Simulation summary

- CuGdGe₂Mn in I4̄m2, (100) in-plane biaxial strain of -1.2%: PBEsol+U density of states within about 0.2 eV of the Fermi level 0.514 states/eV per atom, spin polarisation near the Fermi level -27.33 %, largest spin moment on one atom 6.957 μB
- Au₃BiH₃La₃PSb in R3: rMS-RPBEl hole mass (harmonic mean over directions) 0.179 m_e, energy of mixing from La3Au3Bi2SbH3 and La3Au3SbP2H3 in the R3 structure -2.120 meV/atom
- CdPb₄Te₅ in Immm: PET-OMat-S (machine-learned potential) volume 34 Å³ per atom
- NiTa₂V₃ in R3̄m: r2SCAN+rVV10 density of states within about 0.2 eV of the Fermi level 1.077 states/eV per atom
- C₂GeSi₄Sn₅ in Cm: r2SCAN volume 22 Å³ per atom
- Au₇V in Fm3̄m, in the VRh₇ lattice: PBEsol net magnetic moment 0.4 μB per atom
- AsCl₄La₄P in C2/m: rVV10 (remark: without LO-TO splitting) highest zone-center phonon frequency 262 cm⁻¹
- AgAl₂Ti in P6̄m2: HSE06 theoretical band gap 0.0 eV